Q: What does RPBE//rev-vdW-DF2 give for the reaction Ru(cyclo[C(C(CH3)2)CHCHC(CH3)CHCH])(chd)* → Ru(chd)* + cyclo[C(C(CH3)2)CHCHC(CH3)CHCH]* on Ru(10-11) (chd: 1,3-cyclohexadiene) (remark: close to its periodic image, so may depend on the cell's size; the top lies below the separated reactants or products)?
A: The transition-state energy relative to the adsorbed reactant is -0.04 eV.

Task: estimate the rev-vdW-DF2 result for CH3OH* → CH3* + OH* on Mo(110) precovered with 10.7 F atoms/nm² (A = 1.12 nm²) (remark: this method missed its lab check on clean surfaces' barriers; the layer rearranges into a lower form than its reference; the layer has a lower arrangement that the search missed; counts from the reactant's rearranged layer; the top may be too high, as its layer is in a higher form than the reactant's).
Answer: transition-state energy relative to the adsorbed reactant 1.24 eV

Task: estimate the RPBE//rev-vdW-DF2 result for the elementary step BF3* + * → BF2* + F* on Rh(211) (remark: the reactant is unbound in this method, so this means little).
Answer: transition-state energy relative to the adsorbed reactant 0.94 eV